Calculated properties

We ran r²SCAN on orthorhombic Sr-Ag-Sn compound SrAgSn (space group Imm2) and found that its electrons per atom (filled shells, Ag 4d) is 9.9, its band centre from the Fermi level (filled shells, Ag 4d) is -5.28 eV, its electrons per atom (filled shells, Sn 5s) is 1.6, its band centre from the Fermi level (filled shells, Sn 5s) is -7.67 eV, its electrons per atom (filled shells, Sn 5p) is 3.7 and its band centre from the Fermi level (filled shells, Sn 5p) is -2.37 eV. When Nb2MoCo (space group P4/mmm) is calculated with r²SCAN, the electrons per atom (filled shells, Nb 4d) is 4.2, the band centre from the Fermi level (filled shells, Nb 4d) is -2.40 eV, the electrons per atom (filled shells, Mo 4d) is 5.3, the band centre from the Fermi level (filled shells, Mo 4d) is -2.29 eV, the electrons per atom (filled shells, Co 3d) is 7.7 and the band centre from the Fermi level (filled shells, Co 3d) is -2.49 eV. When C15H10Br4N2 (space group P-1) is calculated with r2SCAN+rVV10, the electrons per atom (filled shells, Br 4p) is 5.0 and the band centre from the valence band top (filled shells, Br 4p) is -2.93 eV. When SrRhF6 (space group Fm-3m) is calculated with r²SCAN, the electrons per atom (filled shells, Rh 4d) is 6.6, the band centre from the valence band top (filled shells, Rh 4d) is -3.32 eV, the electrons per atom (filled shells, F 2p) is 5.6 and the band centre from the valence band top (filled shells, F 2p) is -3.61 eV. When triclinic C16H8BrClF3NO (space group P-1) is calculated with r2SCAN+rVV10, the electrons per atom (filled shells, C 2p) is 2.6, the band centre from the valence band top (filled shells, C 2p) is -5.58 eV, the electrons per atom (filled shells, H 1s) is 0.7, the band centre from the valence band top (filled shells, H 1s) is -6.37 eV, the electrons per atom (filled shells, O 2p) is 4.2 and the band centre from the valence band top (filled shells, O 2p) is -6.39 eV. When monoclinic Sr-Pd-Ag compound Sr2Pd2Ag (space group C2/c) is calculated with r²SCAN, the electrons per atom (filled shells, Pd 4d) is 9.7, the band centre from the Fermi level (filled shells, Pd 4d) is -2.63 eV, the electrons per atom (filled shells, Ag 4d) is 9.9 and the band centre from the Fermi level (filled shells, Ag 4d) is -4.89 eV. We ran r²SCAN on monoclinic thallium cobalt manganese selenide (TlCoMnSe3) (space group P21/m) and found that its electrons per atom (filled shells, Tl 6s) is 1.9, its band centre from the Fermi level (filled shells, Tl 6s) is -5.22 eV, its electrons per atom (filled shells, Tl 6p) is 1.0, its electrons per atom (filled shells, Co 3d) is 7.5, its band centre from the Fermi level (filled shells, Co 3d) is -2.63 eV and its electrons per atom (filled shells, Mn 3d) is 5.3. We ran r²SCAN on Y3Pt2CuIn3 (space group P-62m) and found that its electrons per atom (filled shells, In 5s) is 1.2, its band centre from the Fermi level (filled shells, In 5s) is -5.88 eV, its electrons per atom (filled shells, In 5p) is 2.4 and its band centre from the Fermi level (filled shells, In 5p) is -2.61 eV. We ran r²SCAN on La2Sc2O5 (space group Imma) and found that its electrons per atom (filled shells, La 5d) is 1.4, its band centre from the Fermi level (filled shells, La 5d) is -4.74 eV, its electrons per atom (filled shells, La 4f) is 0.2, its band centre from the Fermi level (filled shells, La 4f) is -3.62 eV, its electrons per atom (filled shells, Sc 3d) is 1.3 and its band centre from the Fermi level (filled shells, Sc 3d) is -5.30 eV. When ZnInMoF6 (space group P312) is calculated with r2SCAN+U, the electrons per atom (filled shells, Mo 4d) is 3.8, the band centre from the valence band top (filled shells, Mo 4d) is -2.78 eV, the electrons per atom (filled shells, F 2p) is 5.7 and the band centre from the valence band top (filled shells, F 2p) is -4.80 eV. When monoclinic NpO(SO4) (space group C2/c) is calculated with r2SCAN+U, the electrons per atom (filled shells, O 2p) is 4.7 and the band centre from the valence band top (filled shells, O 2p) is -4.00 eV. We ran r2SCAN+rVV10 on monoclinic Np(HPO3)2 (space group C2/m) and found that its electrons per atom (filled shells, Np 6d) is 1.4, its band centre from the valence band top (filled shells, Np 6d) is -5.05 eV, its electrons per atom (filled shells, Np 5f) is 3.7, its band centre from the valence band top (filled shells, Np 5f) is -0.82 eV, its electrons per atom (filled shells, H 1s) is 1.0 and its band centre from the valence band top (filled shells, H 1s) is -5.19 eV. When Cu5Te2S2 (space group C2/m) is calculated with r²SCAN, the electrons per atom (filled shells, Cu 3d) is 9.7, the band centre from the Fermi level (filled shells, Cu 3d) is -2.51 eV, the electrons per atom (filled shells, Te 5s) is 1.9, the band centre from the Fermi level (filled shells, Te 5s) is -11.71 eV, the electrons per atom (filled shells, Te 5p) is 4.4 and the band centre from the Fermi level (filled shells, Te 5p) is -3.34 eV. We ran r²SCAN on MnPd5Sn3 (space group P63/mcm) and found that its electrons per atom (filled shells, Mn 3d) is 5.5, its band centre from the Fermi level (filled shells, Mn 3d) is -3.12 eV, its electrons per atom (filled shells, Pd 4d) is 9.4, its band centre from the Fermi level (filled shells, Pd 4d) is -3.34 eV, its electrons per atom (filled shells, Sn 5s) is 1.4 and its band centre from the Fermi level (filled shells, Sn 5s) is -8.20 eV. When tetragonal strontium calcium lead chloride (SrCaPbCl6) (space group P42nm) is calculated with r2SCAN+rVV10, the electrons per atom (filled shells, Pb 6s) is 2.0, the band centre from the valence band top (filled shells, Pb 6s) is -5.56 eV, the electrons per atom (filled shells, Pb 6p) is 1.2, the electrons per atom (filled shells, Cl 3p) is 5.7 and the band centre from the valence band top (filled shells, Cl 3p) is -1.56 eV. We ran r²SCAN on monoclinic La-Zn-Al compound La3Zn4Al2 (space group C2/m) and found that its electrons per atom (filled shells, Al 3p) is 2.7 and its band centre from the Fermi level (filled shells, Al 3p) is -1.75 eV.